- silicon nitride (Si3N4) [P31c, no. 159], α-Si3N4-type structure, in tension along [2-1-10], other stresses relaxed: r2SCAN separation of the silicon–nitrogen neighbours most extended by the load at 12.5% applied tensile strain 1.866 Å, separation of the silicon–nitrogen neighbours most extended by the load at 15% applied tensile strain 1.906 Å, separation of the silicon–nitrogen neighbours most extended by the load at 17.5% applied tensile strain 1.959 Å, separation of the silicon–nitrogen neighbours most extended by the load at 18.4% applied tensile strain 2.000 Å, separation of the silicon–nitrogen neighbours most extended by the load at 18.8% applied tensile strain 2.027 Å, separation of the silicon–nitrogen neighbours most extended by the load at 19.1% applied tensile strain 2.056 Å